| formula | symmetry | method | remark | formation energy [eV/atom] |
|---|---|---|---|---|
| SnHg3Se2Te2 | Fmm2 | r²SCAN | - | -0.2 |
| In4PAsSb2 | P-4m2 | r²SCAN | - | -0.3 |
| BiSb3S2Te4 | R3m | HSE06+D3(BJ) | - | -0.2 |
| La2PtPb3 | Imm2 | PET-OMAD-S (machine-learned potential) | - | -0.5 |
| Ga2STe2 | I4_1md | LDA | - | -0.3 |
| Lu3N2 | P-3m1 | HSE | - | -1.5 |
| Fr2CsI3Cl6 | C2/m | r2SCAN+D4 | - | -1.4 |
| La3Y3Bi3Te2Se | Cm | GGA-PBEsol | - | -1.3 |
| Hf2CSe MAX phase | - | HSE | doubtful: it includes the strain energy of another functional's geometry | -1.3 |
| ordered SrS0.5Se0.5 | R-3m | PET-OMAD-S (machine-learned potential) | - | -2.1 |
| Cs2PdH4 | I4/mmm | r²SCAN | - | -0.4 |
| Sn4Ge3Pb3 | R3m | PET-OMAD-S (machine-learned potential) | - | 0.2 |
| LaYO2 | R-3m | MACE-MPA-0 (machine-learned potential) | - | -3.0 |
| WRuIr2 | P4/mmm | LDA | - | -0.3 |
| TlCdInBr6 | P312 | MACE-MPA-0 (machine-learned potential) | - | -1.0 |
| Nb2BC | Amm2 | WC | - | -0.4 |